Simulation summary

Calculations on Cs2PbSnBr6 (P4/mmm) (+2.4% (110) biaxial strain) with PET-OMat-S (machine-learned potential) yield an elastic strain energy of 4.217 meV/atom and a ⟨σ_∥⟩ (tension positive) of 0.645 GPa.
Calculations on TaNb3S8 (P2/m) (+0.75% biaxial strain in the (001) plane) with MACE-MPA-0 (machine-learned potential) (remark: doubtful: it relaxed to a cell whose proportions differ from the given one's by over 8%) yield an elastic strain energy of 0.815 meV/atom and a ⟨σ_∥⟩ (tension positive) of 0.838 GPa.
Calculations on ordered Si0.5Ge0.5 (P-6m2) (-1.5% (10-10) biaxial strain) with DFT (LDA) yield an elastic strain energy of 6.059 meV/atom and a ⟨σ_∥⟩ (tension positive) of -3.219 GPa.
With PET-OMat-S (machine-learned potential), we obtain for ZrHfGeN (R3m) (uniaxial strain ε = +1.5% along [0001]) an elastic strain energy of 1.205 meV/atom and a uniaxial stress σ (positive in tension) of 1.638 GPa.
Calculations on Ti6BSi2 (P-62m) (+0.8% biaxial strain in the (0001) plane) with MACE-MPA-0 (machine-learned potential) yield an elastic strain energy of 1.483 meV/atom and a ⟨σ_∥⟩ (tension positive) of 2.006 GPa.
Calculations on cubic CsCdCl3 (Pm-3m) (+2% biaxial strain in the (001) plane) with DFT-PBEsol yield an elastic strain energy of 4.215 meV/atom and a ⟨σ_∥⟩ (tension positive) of 1.276 GPa.
With GFN1-xTB (tight binding), we obtain for ordered Sn0.125Si0.875 (Amm2) (+2% biaxial (001) strain at constant perpendicular cell length) an elastic strain energy of 9.483 meV/atom and a ⟨σ_∥⟩ (tension positive) of 3.087 GPa.
With DFT-PBE, we obtain for GeSi2O6 (C222) (ε = +1.6% along [001], all other strain components zero) (remark: doubtful) an elastic strain energy of 1.666 meV/atom.
With PET-OMat-S (machine-learned potential), we obtain for ferroelectric LiNbO3 (+1.5% (11-20) biaxial strain) an elastic strain energy of 3.030 meV/atom and a ⟨σ_∥⟩ (tension positive) of 2.920 GPa.
With GFN1-xTB (tight binding), we obtain for Be4Se3S (P-43m) (-3% biaxial strain in the (111) plane, other dimensions held) an elastic strain energy of 24.34 meV/atom and a ⟨σ_∥⟩ (tension positive) of -8.520 GPa.
With r2SCAN+rVV10, we obtain for VTa2NbC4 (Pmm2) (ε = -2.25% along [100], all other strain components zero) an elastic strain energy of 10.72 meV/atom and a uniaxial stress σ (positive in tension) of -14.16 GPa.
Calculations on Ba3B6Ge2O16 (P-1) (-1% biaxial strain in the (001) plane) with DFT-PBEsol yield an elastic strain energy of 1.350 meV/atom and a ⟨σ_∥⟩ (tension positive) of -1.744 GPa.